crystal	symmetry	system	method	defect's donor level, below the conduction-band bottom [eV]	defect's acceptor level, above the valence-band top [eV]	defect's deepest level, from the nearer band edge [eV]
SrCa2O3 (strontium calcium oxide)	P-3m1, #164	Ru interstitial defect	r²SCAN, against HSE06's band edges	1.86	3.78	2.44